First-principles data

| Formula | System | Method | Remark | ΔΔE_TS (covered − clean, each vs. gas phase) [eV] |
|---|---|---|---|---|
| the reaction CH3CH2OH* → CH2CH2OH* + H* on Mo(110) precovered with 2.3 (Cp) per nm² | 1.75 nm² cell | optB88-vdW//rev-vdW-DF2 | the same calculation in rev-vdW-DF2 missed its lab check on clean surfaces' barriers; the clean surface's cell may differ in width | 0.27 |